r2SCAN ΔSCF on r2SCAN+rVV10 geometries predicts that a C atom (in a molecule with no bond to the surface; bonded to 2 H and 2 C) of intact adsorbed EtCOOH on hydroxylated α-Al2O3(0001), with 15.3 bridging OH per nm² (coverage 0.73 per nm²) has a binding energy E_b of the carbon 1s level with respect to the vacuum level of the surface without adsorbates (calibrated to one measured line) of 290.32 eV.